Simulation summary

Within r2SCAN+rVV10, amorphous Si0.63Al0.37OxNy (N/(N+O) = 0.19) (remark: a learned potential made the glass) is found to have a density of 2.668 g/cm³, a Young's modulus of 117.036 GPa, a mean coordination of the cations of 4.096, a mean bond length of 1.713 Å and a formation energy of -2.606 eV/atom.

Within HSE, Al_i in amorphous Zr0.3333O0.6667 (site-averaged) (remark: this method missed its lab check; a learned potential made the glass; only 2 of 6 sites gave a value) is found to have a vertical level above valence band (charge +2 to +3) of 2.11 eV and a vertical level below conduction band (charge +2 to +3) of 3.14 eV.

Pt_Al in amorphous Zr0.1818Al0.1818O0.6364 (site-averaged) was studied in HSE (remark: this method failed its lab check; a learned potential made the glass), where its effective correlation energy U (charge 0) equals -0.11 eV, its effective correlation energy U (charge -1) equals 1.97 eV and its effective correlation energy U (charge -2) equals -0.55 eV.

Within r²SCAN, amorphous Ni28Si14W58 (remark: a learned potential made the glass) is found to have a harmonic heat capacity (100 K) of 0.119 J/(g K), a harmonic heat capacity (150 K) of 0.151 J/(g K), a harmonic heat capacity (200 K) of 0.167 J/(g K), a harmonic heat capacity (250 K) of 0.176 J/(g K), a harmonic heat capacity (300 K) of 0.182 J/(g K) and a harmonic heat capacity (400 K) of 0.188 J/(g K).

Within r2SCAN+rVV10, amorphous Ta59La41 oxide (remark: a learned potential made the glass) is found to have a density of 7.337 g/cm³, a Young's modulus of 87.695 GPa, a mean coordination of the cations of 6.474, a mean bond length of 2.224 Å and a formation energy of -3.380 eV/atom.

Within HSE, S_O in amorphous Ta0.2857O0.7143 (site-averaged) (remark: this method failed its lab check; a learned potential made the glass) is found to have a transition level above valence band (+2/+1) of 2.77 eV, a transition level below conduction band (+2/+1) of 2.11 eV, a transition level above valence band (+1/0) of 1.90 eV, a transition level below conduction band (+1/0) of 2.99 eV, a transition level above valence band (0/-1) of 4.48 eV and a transition level below conduction band (0/-1) of 0.41 eV.

amorphous Sb27Ge17Se56 was studied in r2SCAN+rVV10 (remark: a learned potential made the glass; this method failed its lab check; its conductivities tend to be low), where its Allen-Feldman thermal conductivity at 300 K equals 0.158 W/(m K) and its thermal diffusivity at 300 K equals 0.118 mm²/s.

amorphous Si0.68Al0.18Ca0.14OxNy (N/(N+O) = 0.25) was studied in r2SCAN+rVV10 (remark: a learned potential made the glass; this method failed its lab check; its conductivities tend to be low), where its Allen-Feldman thermal conductivity (100 K) equals 0.457 W/(m K), its Allen-Feldman thermal conductivity (150 K) equals 0.677 W/(m K), its Allen-Feldman thermal conductivity (200 K) equals 0.836 W/(m K), its Allen-Feldman thermal conductivity (250 K) equals 0.951 W/(m K), its Allen-Feldman thermal conductivity (400 K) equals 1.15 W/(m K) and its Allen-Feldman thermal conductivity (500 K) equals 1.22 W/(m K).

Within r2SCAN+rVV10, amorphous B25C65N10 (ρ = 2.802 g/cm³) (remark: a learned potential made the glass) is found to have a pressure of 8.7 GPa.

Within r2SCAN+rVV10, amorphous Sb25Se37Te38 (remark: a learned potential made the glass; this method failed its lab check; its conductivities tend to be low) is found to have a Allen-Feldman thermal conductivity (600 K) of 0.154 W/(m K).

Within r²SCAN, amorphous Fe67Ti19Zr14 (remark: a learned potential made the glass; some cells are partly ordered; this method failed its lab check) is found to have a vibrational thermal conductivity at 300 K of 0.81 W/(m K).

Within r2SCAN+rVV10, amorphous Hf0.5Al0.25La0.25OxNy (N/(N+O) = 0.11) (remark: a learned potential made the glass; this method failed its lab check; its conductivities tend to be low) is found to have a Allen-Feldman thermal conductivity (100 K) of 0.386 W/(m K), a Allen-Feldman thermal conductivity (150 K) of 0.529 W/(m K), a Allen-Feldman thermal conductivity (200 K) of 0.638 W/(m K), a Allen-Feldman thermal conductivity (250 K) of 0.717 W/(m K), a Allen-Feldman thermal conductivity (400 K) of 0.845 W/(m K) and a Allen-Feldman thermal conductivity (500 K) of 0.885 W/(m K).

amorphous AlOxNy (N/(N+O) = 0.4) was studied in r2SCAN+rVV10 (remark: a learned potential made the glass), where its harmonic heat capacity (500 K) equals 1.01 J/(g K) and its harmonic heat capacity (600 K) equals 1.06 J/(g K).

amorphous Ge12Se38Sn11Te39 was studied in r2SCAN+rVV10 (remark: a learned potential made the glass; this method failed its lab check; its conductivities tend to be low), where its Allen-Feldman thermal conductivity (100 K) equals 0.127 W/(m K), its Allen-Feldman thermal conductivity (150 K) equals 0.132 W/(m K), its Allen-Feldman thermal conductivity (200 K) equals 0.134 W/(m K), its Allen-Feldman thermal conductivity (250 K) equals 0.135 W/(m K), its Allen-Feldman thermal conductivity (400 K) equals 0.136 W/(m K) and its Allen-Feldman thermal conductivity (500 K) equals 0.136 W/(m K).

Within HSE, As_O in amorphous Si0.3333O0.6667 (site-averaged) (remark: this method missed its lab check; a learned potential made the glass; HSE06 spreads holes too much in silica) is found to have a vertical level above valence band (charge +1 to 0) of 4.85 eV, a vertical level below conduction band (charge +1 to 0) of 2.64 eV, a vertical level above valence band (charge 0 to +1) of 1.25 eV, a vertical level below conduction band (charge 0 to +1) of 6.24 eV, a vertical level above valence band (charge 0 to -1) of 6.05 eV and a vertical level below conduction band (charge 0 to -1) of 1.44 eV.

Within r2SCAN+rVV10, amorphous As11Sb50Se39 (remark: a learned potential made the glass; this method failed its lab check; its conductivities tend to be low) is found to have a Allen-Feldman thermal conductivity (600 K) of 0.173 W/(m K).

Within r2SCAN+rVV10, amorphous Ga5Ge23Se72 (remark: a learned potential made the glass; this method failed its lab check; its conductivities tend to be low) is found to have a Allen-Feldman thermal conductivity (100 K) of 0.127 W/(m K), a Allen-Feldman thermal conductivity (150 K) of 0.136 W/(m K), a Allen-Feldman thermal conductivity (200 K) of 0.140 W/(m K), a Allen-Feldman thermal conductivity (250 K) of 0.142 W/(m K), a Allen-Feldman thermal conductivity (400 K) of 0.145 W/(m K) and a Allen-Feldman thermal conductivity (500 K) of 0.145 W/(m K).

Within r2SCAN+rVV10, amorphous Ta2O5-Lu2O3-Al2O3 (35 mol% Lu2O3 and 11 mol% Al2O3, balance Ta2O5) (remark: a learned potential made the glass) is found to have a density of 8.13 g/cm³.

Within r2SCAN+rVV10, amorphous Ge14Sb20Se66 (remark: a learned potential made the glass; this method failed its lab check; its conductivities tend to be low) is found to have a Allen-Feldman thermal conductivity at 300 K of 0.144 W/(m K) and a thermal diffusivity at 300 K of 0.112 mm²/s.

Within r2SCAN+rVV10, amorphous IGTO (Sn:In:Ga = 38:35:27) (remark: a learned potential made the glass) is found to have a harmonic heat capacity (500 K) of 0.458 J/(g K) and a harmonic heat capacity (600 K) of 0.473 J/(g K).

Within r2SCAN with HSE06's shift, amorphous Ge35Ga7Se58 (remark: a learned potential made the glass) is found to have a refractive index at 1550 nm of 2.853.

Within r2SCAN+rVV10, amorphous Si0.36H0.27B0.21N0.16 (ρ = 2.011 g/cm³) (remark: a learned potential made the glass) is found to have a harmonic heat capacity (500 K) of 1.20 J/(g K) and a harmonic heat capacity (600 K) of 1.29 J/(g K).

amorphous Ta2O5-ZrO2 (42.9 mol% Ta2O5, balance ZrO2) was studied in r2SCAN+rVV10 (remark: a learned potential made the glass), where its harmonic heat capacity (100 K) equals 0.141 J/(g K), its harmonic heat capacity (150 K) equals 0.211 J/(g K), its harmonic heat capacity (200 K) equals 0.265 J/(g K), its harmonic heat capacity (250 K) equals 0.306 J/(g K), its harmonic heat capacity (300 K) equals 0.337 J/(g K) and its harmonic heat capacity (400 K) equals 0.376 J/(g K).

Within r2SCAN+rVV10, amorphous Ta0.85Al0.15O2.35 (remark: a learned potential made the glass) is found to have a mean Born charge (Al) of 3.43 e, a mean Born charge (O) of -2.39 e and a mean Born charge (Ta) of 5.99 e.

Within r2SCAN+rVV10, amorphous SiO2-B2O3-GeO2 (16.6 mol% GeO2 and 10.5 mol% B2O3, balance SiO2) (remark: a learned potential made the glass; the cells have voids) is found to have a harmonic heat capacity (500 K) of 0.907 J/(g K) and a harmonic heat capacity (600 K) of 0.968 J/(g K).

Within r2SCAN+rVV10, amorphous Ge29Si24Te31Se16 (remark: a learned potential made the glass; this method failed its lab check; its conductivities tend to be low) is found to have a Allen-Feldman thermal conductivity (600 K) of 0.166 W/(m K).

amorphous La2O3-Nb2O5 (48 mol% Nb2O5, balance La2O3) was studied in r2SCAN with HSE06's shift (remark: a learned potential made the glass), where its computed Tauc gap equals 4.628 eV and its refractive index at 633 nm equals 2.088.

amorphous SiO2-P2O5-TiO2 (18.5 mol% TiO2 and 15.6 mol% P2O5, balance SiO2) was studied in r2SCAN+rVV10 (remark: a learned potential made the glass), where its density equals 2.404 g/cm³, its Young's modulus equals 60.012 GPa, its mean coordination of the cations equals 4.176, its mean bond length equals 1.646 Å and its formation energy equals -2.814 eV/atom.

Within r²SCAN, amorphous Si0.87Sc0.13OxNy (N/(N+O) = 0.23) (remark: a learned potential made the glass) is found to have a formation energy of -2.493 eV/atom.

amorphous Si0.73Y0.27OxNy (N/(N+O) = 0.48) was studied in r2SCAN+rVV10 (remark: a learned potential made the glass; this method failed its lab check; its conductivities tend to be low), where its Allen-Feldman thermal conductivity at 300 K equals 0.898 W/(m K) and its thermal diffusivity at 300 K equals 0.430 mm²/s.

Within r2SCAN+rVV10, amorphous SiO2-K2O-Na2O (19.4 mol% K2O and 9.7 mol% Na2O, balance SiO2) (remark: a learned potential made the glass) is found to have a density of 2.35 g/cm³.

Within HSE, substitutional vanadium on the Te site in amorphous Te0.3333O0.6667 (remark: this method missed its lab check; a learned potential made the glass; only 2 of 6 sites gave a value) is found to have a standard deviation over sites of the vertical level above valence band (charge -2 to -1) of 0.03 eV.